Q: What does DD-PBE0 on HSE06 geometries give for As on N's site in wurtzite GaN (space group P63mc) (charge +1, spin 1/2, about C1 symmetry, nucleus: Ga with 3 N at 1.92 to 1.93 Å and 1 As at 2.28 Å, 2.28 Å from the atom with the most spin) (remark: the isotropic part lacks core polarization)?
A: The ⁶⁹Ga isotropic hyperfine coupling is -49.9 MHz and the dipolar hyperfine coupling T(⁶⁹Ga) (A∥ = A_iso + 2T) is 1.55 MHz.